Simulation summary

We ran r2SCAN on HSE06 geometries on a Si atom occupying a N lattice site in wurtzite GaN (charge 0, spin 1/2, about C1 symmetry, nucleus: Ga with 4 N at 1.93 to 1.95 Å, 4.94 Å from the atom with the most spin) and found that its CQ(⁶⁹Ga) is -3.68 MHz and its net spin within the atom's Voronoi cell is 0.006 electrons.
We ran RPBE//rev-vdW-DF2 on atomic C adlayer on Co/Si-terminated CoSi2(110) (1.21 nm² cell) (remark: not checked against measurements) and found that its ΔEf per adsorbate at 0.8 nm^-2 vs. CH4(g) and H2(g), mean is 2.46 eV and its ΔEf per adsorbate at 2.5 nm^-2 vs. CH4(g) and H2(g), mean is 2.59 eV.
We ran r2SCAN ΔSCF on r2SCAN+rVV10 geometries on an O atom (bonded to Mo; one of 2 alike) of intact adsorbed MoO2Cl2 on Si0.5Ge0.5(100) slab with one Si-bound OH and one Ge-bound H per dimer, alternating between the two sides of the row (coverage 0.82 per nm²) (remark: not checked against measurements; one random arrangement of the alloy; at best metastable, as a reacted form is lower) and found that its O 1s XPS shift due to initial-state effects, relative to Mo-bound O in MoO2Cl2 vapor is -0.55 eV.
When a native O interstitial in ordered Hf0.5Zr0.5O2 in No. 7 (polar orthorhombic phase, Hf and Zr in alternate (001) planes, charge -1, spin 1/2, about C1 symmetry, nucleus: Hf with 8 O at 2.05 to 2.33 Å, 4.32 Å from the atom with the most spin) is calculated with r2SCAN on HSE06 geometries (remark: this charge is never the stable one), the net spin within the atom's Voronoi cell is 0.018 electrons.
We ran r²SCAN on sulfur substituting for silicon at the Σ5 (210)[001] symmetric tilt grain boundary in fluorite NiSi2 (one solute atom per 1.30 nm²) (remark: not checked against measurements; the cut leaves faces that lie above the crystal's plain ones) and found that its Rice-Wang change in work of separation per solute atom, solute at its most stable site on either fracture surface (negative if embrittling) is -1.70 eV, its change in the Griffith work of interfacial separation due to the solute (most stable site on either fracture surface) is -0.21 J m-2 and its energy to transfer the solute from a substitutional site in bulk NiSi2 to its most stable site on either fracture surface is -2.81 eV.
When WCl6 adsorbed on α-cristobalite SiO2(101) with 2.4 OSiMe3 and 2.4 OH per nm² (coverage 0.61 per nm², intact) is calculated with rev-vdW-DF2//r2SCAN+rVV10 (remark: not checked against measurements; one of several forms of this termination), the E_ads (negative for stable adsorption) is -0.45 eV.
We ran PBE0-D3(BJ)//ωB97X-D3(BJ) on the gas-phase dissociation Se(NEtMe)(OH) → Se(NEtMe) + OH (remark: not checked against measurements) and found that its bond dissociation energy (BDE) at 0 K is 2.49 eV.
We ran r²SCAN on N at the Σ11 (113)[1-10] symmetric tilt grain boundary in fcc Cu (1.18 solute atoms per nm²) (remark: this method missed its lab check) and found that its segregation energy at the most stable site, relative to the most stable site in bulk Cu (negative = bound) is -0.61 eV.
We ran RPBE ΔSCF on r2SCAN+rVV10 geometries on a surface Rh atom (bonded to H and 9 Rh; level with the adsorbate-free surface's top heavy atom; one of 6 alike) beside reacted SiH4 (split into SiH (on Rh) and 3 × H (on Rh)) on Rh(111) (clean surface) (coverage 1.01 per nm²) (remark: its lab check passed, but had no case like this; other products may be lower) and found that its Rh 3d5/2 core-electron binding energy (CEBE) from EF on a scale anchored to one measured line is 306.82 eV and its Rh 3d5/2 CLS relative to the substrate component is -0.40 eV.
We ran r2SCAN + T-matrix and Boltzmann transport on Ga on Zr's site in monoclinic ZrO2 in P21/c (charge -1, no free-carrier scattering, averaged over directions) (remark: this method missed its lab check on dopants that give free carriers; the defect's scattering is probably a little low; the host's anharmonic force constants fit less well than usual) and found that its phononic thermal conductivity at 300 K with 1 × 10¹⁷ defects per cubic centimeter is 10.8 W/m·K, its phonon thermal conductivity at 300 K and a defect density of 1 × 10¹⁸ cm⁻³ is 10.8 W/m·K, its kL (300 K, defect conc. 1e19 cm⁻³) is 10.6 W/m·K, its κph (T = 300 K, N_def = 1 × 10²⁰ cm⁻³) is 9.36 W/m·K and its kL (300 K, defect conc. 1e21 cm⁻³) is 5.78 W/m·K.
We ran PBEsol on r2SCAN geometries on Cu on a lattice site in Ta in No. 136 (the lowest of the inequivalent sites) (remark: not checked against measurements) and found that its solution energy of Cu relative to bulk Cu is 0.18 eV.
We ran B3LYP-D4/C-PCM with no outer waters on [Sb(C5H7O2)(OH)2] dissolved in water (seesaw, singlet, ligand bound by 2 carbonyl O; ligand, in any protonation state: acetylacetonate) and found that its shortest bond length from Sb to the ligand's carbonyl O is 2.110 Å, its longest bond length from Sb to the ligand's carbonyl O is 2.391 Å, its minimum Sb–OH bond distance is 2.017 Å and its maximum Sb–O bond length to a hydroxide ligand is 2.045 Å.
When an isolated neutral P–Tc atom pair (lowest electronic state found, the interaction energy over the bare nuclei's repulsion) is calculated with scalar-relativistic r2SCAN (remark: not checked against measurements), the screening function at r = 0.5 Å is 0.0648, the screening function at r = 0.6 Å is 0.0445, the screening function at r = 0.7 Å is 0.0318 and the screening function at r = 0.8 Å is 0.0229.
We ran HSE06 (partly with r2SCAN force constants) + T-matrix and Boltzmann transport on a Nb atom occupying a Ga lattice site in Ga1 In1 O4 Zn1 in No. 160 (ordered model, charge +2, no free-carrier scattering, 1e20 defects/cm³, 300 K, relaxation-time approximation) (remark: the same calculation in r2SCAN missed its lab check on dopants that give free carriers; the defect's scattering is probably a little low; the real, disordered material conducts heat much less well) and found that its phonon frequency at 50% cumulative lattice thermal conductivity is 1.7 THz and its cutoff phonon mean free path for 50% accumulation of κ_lat is 200 nm.
We ran PBEsol + defect scattering theory on a native Ir interstitial in Ir1 Si1 in No. 62 (remark: not checked against measurements; the crystal distorts easily, so it may depend on the cell; only the initial slope, as a whole at.% may add far less; may depend on the cell's size; may not be converged with the cell's size) and found that its average residual resistivity per at.% over crystal directions, dilute limit is 175 μΩ cm per at.%.
When gaseous Au(OH) (name: hydroxogold) is calculated with r2SCAN-D4//ωB97X-D3(BJ) (remark: not checked against measurements), the IP_vert is 9.87 eV, the first adiabatic ionization energy is 9.92 eV, the VEA is 1.66 eV, the adiabatic electron affinity is 1.76 eV and the VDE (anion) is 1.99 eV.
We ran r²SCAN on Mo on Si's site in 4H-SiC in P63mc (on the 2a site with 4 C neighbours at a mean 1.88 Å) and found that its distance between Mo and its nearest neighbor C in the +1 charge state is 1.99 Å, its Mo displacement from the ideal lattice site, charge state +1 is 0.06 Å, its distance between Mo and its nearest neighbor C in the 0 charge state is 2.04 Å and its Mo displacement from the ideal lattice site, charge state 0 is 0.09 Å.
When Al0.67Sc0.33N, layered hexagonal, buckling suppressed by constraint, B dopant on 4.17% of cation sites (stress-free, one quasi-random Al30Sc16B2N48 cell) is calculated with LDA (remark: not checked against measurements), the lattice constant a is 3.379 Å and the lattice parameter c is 4.278 Å.
When the reaction O2* → 2 O* on Ru/Si-terminated CsCl-type RuSi(110) is calculated with r2SCAN+rVV10//rev-vdW-DF2 (remark: not checked against measurements), the reaction energy for separately adsorbed reactants and products is -4.03 eV.
We ran PBE0-D3(BJ)/SMD//B3LYP-D4 on the aqueous cleavage of the Zn-O bond of Zn(OH)(H2O)2-OIn(OH)2(H2O) (a cluster model of an oxide of In, Ga, Zn or Sn, such as IGZO or ITO) by H2O2 (keeping its O-O bond) (3 further explicit waters, etchant at 1 mol/L, a path on which the metal first binds the new group) (remark: this method missed its lab check; includes the metal's uptake of water; the metal may hold too few waters; forms with a further bridge, which can be much lower, were left out) and found that its ΔG of the reactant complex vs. separated reactants (25 °C) is -9.0 kJ mol⁻¹, its free energy of TS1 with respect to the isolated reactants at 25 °C (Zn–O formation with 2 H transfers) is 17.1 kJ mol⁻¹, its Gibbs free energy change from the separated reactants to the bond-intact intermediate bearing a new non-water ligand on the metal center at 25 °C is -5.0 kJ mol⁻¹, its Gibbs free energy of TS2 (Zn–O bond cleavage) relative to the separated reactants at 25 °C is 27.5 kJ mol⁻¹ and its G_rel of the product complex (25 °C, reference: infinitely separated reactants) is 12.1 kJ mol⁻¹.
We ran LAK on r2SCAN geometries on an O atom (bonded to 3 In; 2.53 Å from the defect) at interstitial H (charge +1; as a hydroxyl; nearest metals In at 2.6 Å, In at 2.6 Å, In at 2.7 Å, Ga at 2.8 Å and In at 3.0 Å) in amorphous mixed oxide of indium, gallium and zinc in the atomic proportions 4:2:3 (remark: such values missed their lab check; a learned potential made the glass) and found that its ¹⁷O quadrupolar coupling constant C_Q is 5.34 MHz.
We ran r²SCAN on the C40 TaSi2(0001) / 7 atomic planes of N-terminated rock-salt TiN(111) / C40 TaSi2(0001) junction (listed from the bottom up, matched at 3:7:3 surface cells, strained by up to 3%, each crystal's close-packed rows turned from the last one's by 17° then 17°) (remark: an idealized interface) and found that its interplanar spacing across the interface between TiN and the upper TaSi2 is 1.66 Å, its shortest N-Si contact at the top TaSi2-on-TiN interface is 1.83 Å, its shortest N-Ta contact at the top TaSi2-on-TiN interface is 2.05 Å, its shortest Ti-Si contact at the top TaSi2-on-TiN interface is 2.94 Å and its shortest Ti-Ta contact at the top TaSi2-on-TiN interface is 2.82 Å.
We ran ωB97M-V/SMD//B3LYP-D4 on Si–H bond oxidation in SiF3-H by aqueous peracetic acid (PAA) (3 further explicit waters, etchant at 1 mol/L, multistep oxidation) (remark: this method missed its lab check; probably too high, as this functional overestimates saddles with a long O-O bond) and found that its Gibbs free energy change from the separate reactants to transition state 2 (O–H bond formation, Si–H and O–O bond rupture, H transfer) at 25 °C is 74.2 kJ mol⁻¹.
When the gas-phase ligand exchange TaF5 + Al(C2H5)3 → Ta(C2H5)F4 + Al(C2H5)2F is calculated with CCSD(T)//ωB97X-D3(BJ) (remark: not checked against measurements), the enthalpy change from reactants to products at 298 K is -48.4 kJ mol⁻¹.
When the Al(CH3)3Cl adsorbate on Mo(321) is calculated with RPBE//rev-vdW-DF2 (remark: the same calculation in rev-vdW-DF2 missed its lab check; some starts fell apart, so it may be short-lived), the ΔE_form (ref. Al(s), CH4(g), HCl(g), H2(g)) is 0.27 eV.
We ran r2SCAN-D4//ωB97X-D3(BJ) on the gas-phase dissociative ionization e⁻ + SnF4(OMe2) → SnF3(OMe2)⁺ + F + 2 e⁻ (remark: not checked against measurements) and found that its thermodynamic energy threshold E_thr at 0 K is 12.52 eV.
We ran r²SCAN on B1 N1 in No. 216 (in tension along [110], other stresses relaxed) (remark: not checked against measurements; in r2SCAN an instability sets in before the peak) and found that its engineering tensile strain at peak stress is 22.5 %.
We ran optB88-vdW//rev-vdW-DF2 on AlCp adsorbed on Al/Ni-terminated NiAl(110) (remark: the same calculation in rev-vdW-DF2 missed its lab check) and found that its formation energy (against AlCp(g)) is -2.29 eV and its E_form (ref. Al(s), CH4(g), H2(g)) is 4.29 eV.
We ran rev-vdW-DF2 on surface-bound PH2 on silicon-terminated Mo5Si3(110) (remark: this method missed its lab check) and found that its energy of formation from PH3(g) and H2(g) is -1.83 eV.
When the etch step (*Si)2SiBr2 + HBr(g) → (*Si)SiBr3 + *SiH (HBr breaking the Si-Si back bond; once the site has reacted with 1 HBr) on Si(100)-(2×1):H with one H per dimer atom (1.18 nm² cell) is calculated with r2SCAN+rVV10, the zero-point energy correction to the barrier relative to the adsorbed reactant is -0.03 eV, the ZPE correction to ETS (referenced to the separated reactants) is -0.01 eV, the ΔZPE_ads (before reaction) is 0.02 eV and the zero-point energy correction to the reaction energy relative to the separated reactants is 0.07 eV.
We ran PBEsol ΔSCF on r2SCAN+rVV10 geometries on a Si atom (bonded to 2 C and 2 Cl) of intact adsorbed SiMe2Cl2 on Ru(0001), with a quarter layer of O in hcp hollows (2×2) (coverage 0.99 per nm²) (remark: not checked against measurements; at best metastable, as a reacted form is lower) and found that its core-level Si 2p3/2 binding-energy shift (relative to Si bonded to 2 C and 2 Cl in gaseous SiMe2Cl2, after adding the adsorbate-free surface's work function) is -0.90 eV.
When the gas-phase dissociative ionization e⁻ + Zn(OMe)2 → Zn(OMe)⁺ + OCH3 + 2 e⁻ is calculated with PBE0-D3(BJ)//ωB97X-D3(BJ) (remark: not checked against measurements), the thermodynamic energy threshold E_thr at 0 K is 11.72 eV.